Simulation summary

formula & space group & method & result \\
\hline
calcium iron copper carbide (CaFeCuC) & P4/nmm, #129 & DFT-r2SCAN & field gradient Vzz (Ca) -4.15 ×10²¹ V/m²; field gradient's asymmetry (Ca) 0.00; quadrupole coupling size (Ca) 4.09 MHz; highest NQR line (Ca) 0.877 MHz; field gradient Vzz (Fe) 5.76 ×10²¹ V/m²; field gradient's asymmetry (Fe) 0.00 \\
C$_{10}$H$_{8}$Cl$_{2}$O$_{4}$ & P$\bar{1}$, #2 & r2SCAN+rVV10 & energy above hull 263 meV/atom; cohesive energy 4.94 eV/atom; density 1.71 g/cm³ \\
V-Ni-Pt compound V$_{2}$Ni$_{5}$Pt$_{5}$ & C2/m, #12 & DFT-r2SCAN & volume 12.9 Å³/atom \\
copper zinc antimonide (CuZnSb) & F$\bar{4}$3m, #216 & DFT-r2SCAN & mean Bader charge (Cu) -0.21 e; mean Bader charge (Zn) 0.39 e; mean Bader charge (Sb) -0.18 e \\
Sc2ZrNi4Ge2Si2 & Immm & DFT-r2SCAN & volume 14.5 Å³/atom \\
CdS$_{6}$I$_{2}$ & C2/m, #12 & r2SCAN+rVV10 & electron effective mass 0.64 m_e \\
lanthanum tin germanide (LaSnGe) & Cmcm, #63 & DFT-r2SCAN & mean interband ε2 from 800 to 2500 nm 27 \\
SrAg2CoF8 & P1 & r2SCAN+U & elastic constant (C24) -6.8 GPa; elastic constant (C25) 10.8 GPa; elastic constant (C26) 2.8 GPa; elastic constant (C34) 1.7 GPa; elastic constant (C35) 4.1 GPa; elastic constant (C36) 8.0 GPa \\